When the point defect V_Ti (q = 0) in Br2 I1 Ti1 [Ama2, #40] (32-atom cell, from the pure elements) is calculated with rVV10, the E_form is 1.95 eV.
When the (110) face of Ir1 Pt1 Si1 [F-43m, #216] (11.9 Å film) is calculated with GGA-PBEsol, the electronic density of states near the Fermi level (within about 0.2 eV) is 0.422 states/eV per atom.